DFT results

formula, case, theory, remark, core-level Si 2p3/2 binding-energy shift (relative to Si bonded to N and 3 C in gaseous SiMe3(NC4H8)) [eV]
α-cristobalite SiO₂(101) with 4.9 Q³ silanols/nm², "Si atom (in a molecule with no bond to the surface; bonded to N and 3 C) of intact adsorbed trimethyl(pyrrolidino)silane, 0.61 nm⁻² coverage", PBEsol ΔSCF on r²SCAN+rVV10 geometries, not checked against measurements, 0.30